Formula; Case; Functional; Remark; ⁷¹Ga quadrupole coupling C_Q (eQV_zz/h) [MHz]
InGaZnO₄ with an amorphous structure; "Ga atom (bonded to 4 O; 2.48 Å from the defect) at an O vacancy holding two H (charge +2; as one H on metal and a hydroxyl; the missing O was bonded to 1 In, 1 Ga and 1 Zn; nearest metals Zn at 1.9 Å, Ga at 2.0 Å, In at 2.5 Å, Ga at 2.7 Å and Ga at 3.1 Å)"; LAK on r²SCAN geometries; "such values missed their lab check; a learned potential made the glass"; 27.8